DFT results

ordered Mg0.5Cd0.5Te (space group R3m), (11-20) face, 11.6 Å film by PBE+D3 => IP 5.53 eV
TlSe-type TlInS2, (100) face, 7.7 Å film by DFT-PBEsol => IP 5.98 eV
Ru2GaP (space group P21), (100) surface, 4.7 Å film by DFT-PBEsol => IP 4.73 eV
ordered AgAl0.5Ga0.5AsI (space group C2), (100) face, 12.3 Å film by HSE06@PBE => IP 5.45 eV
ordered Ge0.25Si0.75 (space group R3m), (11-20) face, 5.8 Å film, hydrogen-capped by RPBE => IP 4.75 eV
w-BN, (11-20) face, 5.1 Å film by DFT (LDA) => IP 6.80 eV
monoclinic HfO2 (space group P21/c), (010) surface, 10.3 Å film by WC => IP 3.62 eV
4H-SnS2 (space group P63mc), sheet, 4 layers by r2SCAN+D3(BJ) => IP 6.92 eV; vs experiment: SnS2 (P-3m1): ionisation energy = 6.44 eV (single crystal, 300 K, slight surface contamination, possible band bending, XPS)